Computed values

Formula & Case & Theory & Remark & Energy measured from the phase-separated perovskites 0.625 BaTiO3 + 0.375 YAlO3 [meV per formula unit] \\
\hline
perovskite BaTiO3 with 3 Y for Ba and 3 Al for Ti in 8 formula units & one quasi-random cell, stress-free & r²SCAN+rVV10 & not checked against measurements & 424.2 \\